We ran PBEsol + Boltzmann transport with a constant mean free path on PbHf$_{2}$C MAX phase (r2SCAN lattice parameters and atomic positions) (remark: not checked against measurements) and found that its [ρ(B) − ρ(0)]/ρ(0) (orbital, B ⊥ J, mean of three axes, Bλ = 100 T nm) is 1.5 %, its [ρ(B) − ρ(0)]/ρ(0) (orbital, B ⊥ J, mean of three axes, Bλ = 1000 T nm) is 38 %, its longitudinal orbital magnetoresistance Δρ/ρ at Bℓ = 100 T nm, averaged over three axes is 0.82 % and its longitudinal orbital magnetoresistance Δρ/ρ at Bℓ = 1000 T nm, averaged over three axes is 12 %.

We ran LAK + Boltzmann transport with a constant mean free path on A15 V3As (Pm-3n) (r2SCAN structure) (remark: not checked against measurements) and found that its [ρ(B) − ρ(0)]/ρ(0) (orbital, B ⊥ J, mean of three axes, Bλ = 100 T nm) is 5.0 %, its [ρ(B) − ρ(0)]/ρ(0) (orbital, B ⊥ J, mean of three axes, Bλ = 1000 T nm) is 100 %, its longitudinal orbital magnetoresistance Δρ/ρ at Bℓ = 100 T nm, averaged over three axes is 1.5 % and its longitudinal orbital magnetoresistance Δρ/ρ at Bℓ = 1000 T nm, averaged over three axes is 18 %.

When hexagonal Re$_{3}$N (P$\bar{6}$m2, #187) (r2SCAN lattice parameters and atomic positions) is calculated with r2SCAN + spin-orbit coupling + Boltzmann transport with a constant mean free path (remark: not checked against measurements), the [ρ(B) − ρ(0)]/ρ(0) (orbital, B ⊥ J, mean of three axes, Bλ = 100 T nm) is 0.22 %, the [ρ(B) − ρ(0)]/ρ(0) (orbital, B ⊥ J, mean of three axes, Bλ = 1000 T nm) is 9.0 %, the longitudinal orbital magnetoresistance Δρ/ρ at Bℓ = 100 T nm, averaged over three axes is 0.061 % and the longitudinal orbital magnetoresistance Δρ/ρ at Bℓ = 1000 T nm, averaged over three axes is 2.4 %.

We ran r2SCAN + Boltzmann transport with a constant mean free path on tetragonal NbTe$_{4}$ (P4/mcc, #124) (r2SCAN lattice parameters and atomic positions) (remark: not checked against measurements; without dispersion, so weakly bound layers or chains may lie too far apart) and found that its [ρ(B) − ρ(0)]/ρ(0) (orbital, B ⊥ J, mean of three axes, Bλ = 100 T nm) is 1.5 %, its [ρ(B) − ρ(0)]/ρ(0) (orbital, B ⊥ J, mean of three axes, Bλ = 1000 T nm) is 37 %, its longitudinal orbital magnetoresistance Δρ/ρ at Bℓ = 100 T nm, averaged over three axes is 0.82 % and its longitudinal orbital magnetoresistance Δρ/ρ at Bℓ = 1000 T nm, averaged over three axes is 24 %.

We ran HSE06 + Boltzmann transport with a constant mean free path on tetragonal Au$_{2}$Y$_{3}$ (P4/mbm, #127) (r2SCAN lattice parameters and atomic positions) (remark: not checked against measurements) and found that its [ρ(B) − ρ(0)]/ρ(0) (orbital, B ⊥ J, mean of three axes, Bλ = 100 T nm) is 3.7 %, its [ρ(B) − ρ(0)]/ρ(0) (orbital, B ⊥ J, mean of three axes, Bλ = 1000 T nm) is 70 %, its longitudinal orbital magnetoresistance Δρ/ρ at Bℓ = 100 T nm, averaged over three axes is 1.8 % and its longitudinal orbital magnetoresistance Δρ/ρ at Bℓ = 1000 T nm, averaged over three axes is 36 %.

We ran r2SCAN + Boltzmann transport with a constant mean free path on Li2La2Si3 (Cmcm) (r2SCAN structure, axes a < c < b) (remark: not checked against measurements) and found that its [ρ(B) − ρ(0)]/ρ(0) (orbital, B ⊥ J, mean of three axes, Bλ = 100 T nm) is 10 %, its [ρ(B) − ρ(0)]/ρ(0) (orbital, B ⊥ J, mean of three axes, Bλ = 1000 T nm) is 250 %, its longitudinal orbital magnetoresistance Δρ/ρ at Bℓ = 100 T nm, averaged over three axes is 4.5 % and its longitudinal orbital magnetoresistance Δρ/ρ at Bℓ = 1000 T nm, averaged over three axes is 49 %.

We ran r2SCAN + spin-orbit coupling + Boltzmann transport with a constant mean free path on hexagonal AuLaSb (P6$_{3}$/mmc, #194) (r2SCAN lattice parameters and atomic positions) (remark: not checked against measurements; without dispersion, so weakly bound layers or chains may lie too far apart; its Fermi surface is small, so slight doping could change this greatly) and found that its [ρ(B) − ρ(0)]/ρ(0) (orbital, B ⊥ J, mean of three axes, Bλ = 100 T nm) is 13 %, its [ρ(B) − ρ(0)]/ρ(0) (orbital, B ⊥ J, mean of three axes, Bλ = 1000 T nm) is 330 %, its longitudinal orbital magnetoresistance Δρ/ρ at Bℓ = 100 T nm, averaged over three axes is 2.9 % and its longitudinal orbital magnetoresistance Δρ/ρ at Bℓ = 1000 T nm, averaged over three axes is 19 %.

We ran r2SCAN + spin-orbit coupling + Boltzmann transport with a constant mean free path on TiAs2-type HfSb$_{2}$ (r2SCAN-relaxed structure, c < a < b) (remark: not checked against measurements) and found that its [ρ(B) − ρ(0)]/ρ(0) (orbital, B ⊥ J, mean of three axes, Bλ = 100 T nm) is 3.2 %, its [ρ(B) − ρ(0)]/ρ(0) (orbital, B ⊥ J, mean of three axes, Bλ = 1000 T nm) is 100 %, its longitudinal orbital magnetoresistance Δρ/ρ at Bℓ = 100 T nm, averaged over three axes is 0.77 % and its longitudinal orbital magnetoresistance Δρ/ρ at Bℓ = 1000 T nm, averaged over three axes is 8.3 %.

When orthorhombic IrLiB (Fddd, #70) (r2SCAN-relaxed structure, a < b < c) is calculated with r2SCAN + Boltzmann transport with a constant mean free path (remark: not checked against measurements), the [ρ(B) − ρ(0)]/ρ(0) (orbital, B ⊥ J, mean of three axes, Bλ = 100 T nm) is 1.4 %, the [ρ(B) − ρ(0)]/ρ(0) (orbital, B ⊥ J, mean of three axes, Bλ = 1000 T nm) is 55 %, the longitudinal orbital magnetoresistance Δρ/ρ at Bℓ = 100 T nm, averaged over three axes is 0.45 % and the longitudinal orbital magnetoresistance Δρ/ρ at Bℓ = 1000 T nm, averaged over three axes is 8.0 %.

We ran r2SCAN + Boltzmann transport with a constant mean free path on monoclinic PdNb$_{2}$S$_{6}$ (C2/m, #12) (relaxed using the r2SCAN functional, b the shortest axis and a the longest) (remark: not checked against measurements; without dispersion, so weakly bound layers or chains may lie too far apart; it has a gap, or nearly one, in some functional, so may be no metal) and found that its [ρ(B) − ρ(0)]/ρ(0) (orbital, B ⊥ J, mean of three axes, Bλ = 100 T nm) is 2.4 %, its [ρ(B) − ρ(0)]/ρ(0) (orbital, B ⊥ J, mean of three axes, Bλ = 1000 T nm) is 56 %, its longitudinal orbital magnetoresistance Δρ/ρ at Bℓ = 100 T nm, averaged over three axes is 2.9 % and its longitudinal orbital magnetoresistance Δρ/ρ at Bℓ = 1000 T nm, averaged over three axes is 50 %.

When hexagonal SnAgLu (P6$_{3}$mc, #186) (r2SCAN lattice parameters and atomic positions) is calculated with HSE06 + Boltzmann transport with a constant mean free path (remark: not checked against measurements), the [ρ(B) − ρ(0)]/ρ(0) (orbital, B ⊥ J, mean of three axes, Bλ = 100 T nm) is 1.0 %, the [ρ(B) − ρ(0)]/ρ(0) (orbital, B ⊥ J, mean of three axes, Bλ = 1000 T nm) is 71 %, the longitudinal orbital magnetoresistance Δρ/ρ at Bℓ = 100 T nm, averaged over three axes is 0.15 % and the longitudinal orbital magnetoresistance Δρ/ρ at Bℓ = 1000 T nm, averaged over three axes is 5.1 %.

We ran PBEsol + Boltzmann transport with a constant mean free path on LaAg2In (Fm-3m) (r2SCAN structure) (remark: not checked against measurements; the lattice has imaginary phonons at 295 K in one or more functionals) and found that its [ρ(B) − ρ(0)]/ρ(0) (orbital, B ⊥ J, mean of three axes, Bλ = 100 T nm) is 1.7 %, its [ρ(B) − ρ(0)]/ρ(0) (orbital, B ⊥ J, mean of three axes, Bλ = 1000 T nm) is 65 %, its longitudinal orbital magnetoresistance Δρ/ρ at Bℓ = 100 T nm, averaged over three axes is 0.54 % and its longitudinal orbital magnetoresistance Δρ/ρ at Bℓ = 1000 T nm, averaged over three axes is 13 %.